formula	system	theory	remark	ΔE$_{rxn}$ of O vacancy filling (½F$_{2}$ reference, charge 0 → +1, E$_{F}$ = E$_{C}$, negative when favored) [eV]	ΔE$_{rxn}$ of O vacancy filling (½F$_{2}$ reference, charge +2 → +1, E$_{F}$ = E$_{C}$, negative when favored) [eV]
F on O's site in amorphous InGaZnO4 of low density (4.75 g/cm³)	at an O site originally bonded to Ga at 1.83 Å, In at 2.10 Å, In at 2.21 Å	HISS	a learned potential made the glass; not checked against measurements; one site in one model	-3.93	-5.88